First-principles data

formula & space group & theory & remark & energy of mixing ΔE$_{mix}$ (reference states: PbO$_{2}$ and PbS$_{2}$, both in space group Pa-3) [meV atom⁻¹] \\
\hline
PbSO & P2$_{1}$3 & OFR2 & doubtful: it includes the strain energy of another functional's geometry & 233.9 \\